Simulation summary

[BEEF-vdW] CaSn2Te3 (P-3m1), -1% biaxial strain in the (0001) plane: hole effective mass m_h* harmonically averaged over directions = 0.154 m_0, strain energy = 1.273 meV atom⁻¹, average in-plane normal stress (+ tensile, − compressive) = -0.589 GPa
[PBEsol] monoclinic Zr₄N₃ (C2/m, monoclinic): bulk elastic modulus = 213 GPa